First-principles data

When Ga on Zr's site next to Ta on Zr's site in monoclinic ZrO2 (space group P21/c) (charge +1, spin 1/2, about C1 symmetry, nucleus: O with 1 Ga at 2.15 Å and 2 Zr at 2.27 to 2.30 Å, with the most spin) is calculated with HSE06 (remark: a lower, rearranged state exists), the smallest-magnitude principal value of the ¹⁷O hyperfine tensor is 79.6 MHz, the intermediate-magnitude principal value of the ¹⁷O hyperfine tensor is 81.7 MHz, the ¹⁷O HFC principal value A_ii (greatest in magnitude) is -308 MHz and the core-polarization contribution to the ¹⁷O isotropic hyperfine coupling constant is 111 MHz.